At the HSE06 on r2SCAN geometries level, an O atom (bonded to 2 In and 1 Zn; 3.89 Å from the defect) at interstitial H (charge +1; as a hydroxyl; nearest metals In at 2.6 Å, Zn at 2.6 Å, In at 2.7 Å, In at 3.1 Å and In at 3.2 Å) in amorphous oxide of In and Zn in the atomic ratio 2:1 (remark: such values missed their lab check; a learned potential made the glass; includes a lasting rearrangement of the glass) shows a ¹⁷O quadrupole coupling constant (C_Q) of 5.35 MHz.
At the r2SCAN-D4//rev-vdW-DF2 level, the sublimation of 1/2 mol of solid W₂(O₂CCF₃)₄ to give 1 mol of gaseous WC₄F₆O₄ (molecules joined by long bonds, space group P-1, 1 formula unit per primitive cell, hypothetical packing copied from the Mo analogue) (remark: the same calculation in rev-vdW-DF2 missed its lab check on differences between like compounds) shows a sublimation energy at 0 K without ZPE of 423.1 kJ/mol and a Δ_subH at 298 K of 415.6 kJ/mol.
According to r2SCAN, an O atom (bonded to 3 In and 1 Ga; to 2 In and 1 Ga without the defect; 3.44 Å from the defect) at interstitial H (charge -1; as a hydroxyl; nearest metals Zn at 2.4 Å, Zn at 2.6 Å, In at 2.8 Å, In at 2.8 Å and In at 2.9 Å) in InGaZnO₄ in the amorphous phase (remark: not checked against measurements; a learned potential made the glass; it may ionize in a larger cell; metals trap two of the electrons, and in HSE06 such forms are almost never as stable as charge +1; without the cell's charged background, about 0.2 eV higher per unit of positive charge; with the core hole its sign may differ) has an initial-state O 1s core-level binding energy shift relative to the O average in the defect-free film of 0.15 eV and an O 1s binding energy shift without final-state effects, relative to the same atom in the absence of the defect of -0.05 eV.
According to rev-vdW-DF2 with HSE06 band edges, a gold interstitial (Auᵢ) in cubic indium arsenide (space group No. 216) (Δμi = 0 for all elements, relative to the elemental phases) (remark: a lower state may be missing; not checked against measurements) has a ΔHf (EF = E_VBM + Eg/2) of 1.28 eV and a favoured charge state with the Fermi energy at the middle of the band gap of 1 e.
At the r2SCAN level, an O atom (bonded to 2 In and 1 Ga; 3.10 Å from the defect) at an O vacancy holding one H (charge +1; as H on metal; the missing O was bonded to 1 In and 2 Ga; nearest metals Ga at 1.7 Å, In at 2.2 Å, Ga at 2.4 Å, Ga at 2.7 Å and Ga at 3.5 Å) in amorphous oxide of In and Ga in the atomic ratio 3:1 (remark: not checked against measurements; a learned potential made the glass; without the cell's charged background, about 0.2 eV higher per unit of positive charge; with the core hole its sign may differ) shows an initial-state O 1s core-level binding energy shift relative to the O average in the defect-free film of -0.31 eV and an O 1s binding energy shift without final-state effects, relative to the same atom in the absence of the defect of -0.04 eV.
At the r2SCAN+rVV10 level, an originally bare rutile-type SnO₂(110) slab with 0.8 O nm⁻² removed and 2 Cl added in place of each (lateral cell area of 1.29 nm²) (remark: sensitive to the slab's thickness) shows a vacuum-referenced VBM of the slab's upper half of -7.82 eV and a LUMO level of the upper half of the slab relative to vacuum of -6.54 eV.
According to r2SCAN+rVV10, a free-standing (010) film of 6 cation layers cut from polar orthorhombic (Pca21) Hf0.5Zr0.5O2 (polar axis c, Hf and Zr in alternate planes, with 1 × (O replaced by 2 F) on each face per 27 Å² cell) (remark: not checked against measurements) has a polar displacement in the middle of the film as a fraction of the bulk value, along the bulk displacement direction of 109 %, a magnitude of the cation off-centring relative to the anions, parallel to the surface, at the centre of the film of 0.313 Å and an out-of-plane polar displacement of cations relative to anions at the film centre (magnitude) of 0.000 Å.
According to optB88-vdW//r2SCAN+rVV10, tris(tert-butoxy)(hydroxy)silane adsorbed on amorphous SiO₂ with 4.1 OH/nm² (lateral cell area: 1.45 nm²) (remark: not checked against measurements; one patch of a glass that a learned potential made; the slab has a lower form) has a molecular adsorption energy (negative if bound) of -1.87 eV.